DFT (PBE) predicts that a (001)-oriented ThNi surface (space group P2_1/m) (non-spin-polarized) has a specific surface energy of 1.1 J m⁻².